Computed values

Calculations on Ca adatom on free-standing 1H-MoS2 monolayer with a MoS_3 vacancy cut from the upper face, one Mo removed with three of its S neighbours (as adsorbed, incident from above) with r2SCAN+rVV10 (remark: this method missed its lab check) yield a z − z_mid, with z_mid the mid-plane of the sheet of 1.11 angstrom.
Calculations on an interstitial Sn atom in wurtzite ZnO (in the most stable geometry along its diffusion pathway) with DFT-r2SCAN (remark: a rival form or path lies close; not checked against measurements) yield a minimum principal component of the elastic dipole tensor, charge state +2, Fermi level at the valence band maximum (positive for expansion) of 24.7 eV, a middle of the three eigenvalues of the elastic dipole P, charge state q = +2, Fermi level pinned at the VBM, P > 0 for expansion of 26.5 eV and a largest elastic dipole eigenvalue at charge +2, Fermi energy at the valence-band maximum (positive if the lattice expands) of 30.1 eV.
Calculations on an O atom (bonded to 2 In and 2 Ga; 3.30 Å from the defect) at an O vacancy holding one H (charge +1; as H on metal; the missing O was bonded to 2 In and 1 Ga; nearest metals Ga at 1.9 Å, In at 2.2 Å, In at 2.4 Å, Ga at 3.0 Å and Ga at 3.4 Å) in amorphous In-Ga oxide (In:Ga = 1:2) with DFT-r2SCAN (remark: not checked against measurements; a learned potential made the glass; without the cell's charged background, about 0.2 eV higher per unit of positive charge; with the core hole its sign may differ) yield an O 1s binding energy shift without final-state effects, relative to the O average in the defect-free film of 0.38 eV and a ΔEB(O 1s, initial state) with respect to the same site in the defect-free cell of 0.14 eV.
With r2SCAN on HSE06 geometries, we obtain for the B-C pair (B(Si)–C(i)) in c-Si (charge 0, spin 1/2, about C2v symmetry, nucleus: C with 1 B at 1.47 Å and 2 Si at 1.87 Å, part of the defect and with the most spin) (remark: in a test radical the isotropic part was over 25% off the all-electron value) a ¹³C isotropic hyperfine parameter a_iso of 105 MHz and a dipolar part of the ¹³C hyperfine interaction, (A∥ − A_iso)/2 of 51.0 MHz.